DFT results

Q: What does r2SCAN+rVV10, quasi-harmonic to first order give for scheelite-type CaSeO<sub>4</sub>?
A: The direction-averaged linear expansion coefficient α<sub>L</sub>(300 K) computed with the r2SCAN functional is 13.0 ppm/K, the mean α<sub>L</sub> (r²SCAN, 300–1000 K) is 14.5 ppm/K, the r2SCAN-calculated mean Grüneisen constant at 300 K is 1.40 and the r2SCAN thermal pressure coefficient at 300 K is 3.45 MPa/K.